Computed values

Within r²SCAN, barium fluoride (Fm3̄m, #225) (fluorite-type structure, in tension along [110], other stresses relaxed) (remark: on a k-mesh that may miss the band edges) is found to have a calculated E_gap (tensile strain = 0%) of 7.41 eV, a calculated E_gap (tensile strain = 1%) of 7.38 eV, a calculated E_gap (tensile strain = 2.5%) of 7.34 eV, a calculated E_gap (tensile strain = 5%) of 7.27 eV, a calculated E_gap (tensile strain = 7.5%) of 7.18 eV and a calculated E_gap (tensile strain = 10%) of 7.08 eV.

Within r²SCAN, silicon nitride (P31c, #159) (α-Si3N4-type structure, in tension along [0001], other stresses relaxed) (remark: on a coarse k-mesh that may miss the band edges) is found to have a bandgap at the r2SCAN peak stress of 2.45 eV.

Within r²SCAN, GaSb (F-43m) (in uniaxial strain normal to (111), lateral lattice held) (remark: on a coarse k-mesh that may miss the band edges) is found to have a bandgap at the r2SCAN peak stress of 0.00 eV.

Within r²SCAN, cleavage on the (100) plane of PbSe (Fm-3m) (cut between atomic planes 3.09 Å apart, with Pb and Se outermost on both sides) (remark: on a k-mesh that may miss the band edges) is found to have a calculated energy gap E_g with the separation across the cleavage plane rigidly increased by 1.4 Å of 1.01 eV, a calculated energy gap E_g with the separation across the cleavage plane rigidly increased by 1.9 Å of 1.01 eV, a calculated energy gap E_g with the separation across the cleavage plane rigidly increased by 2.6 Å of 1.00 eV and a calculated energy gap E_g with the separation across the cleavage plane rigidly increased by 3.6 Å of 1.00 eV.

yttrium oxide (Ia3̄, #206) (bixbyite-type structure, in tension along [100], other stresses relaxed) was studied in r²SCAN (remark: on a k-mesh that may miss the band edges), where its calculated E_gap (tensile strain = 12.5%) equals 3.88 eV, its calculated E_gap (tensile strain = 15%) equals 3.60 eV and its calculated E_gap (tensile strain = 17.5%) equals 3.31 eV.